Simulation summary

Calculations on Y3Mg2Ir2PtZn in Amm2 with r²SCAN yield an elastic modulus c44 of 37.7 GPa, an elastic modulus c55 of 48.5 GPa and an elastic modulus c66 of 47.8 GPa.